Simulation summary

At the r2SCAN level, the strontium calcium copper silicide SrCaCu4Si4 (#123) shows a share of sunlight that a flat surface absorbs of 43 %, a plasmonic quality −ε1/ε2 at 555 nm of 0.00, a reflectance at 555 nm of 35 %, a transmittance of daylight through a film 10 nm thick of 44 %, a contrast of the reflectance between polarisations at 555 nm of 3 points and a ratio of the second-greatest to the greatest of the three principal plasma energies of 0.88.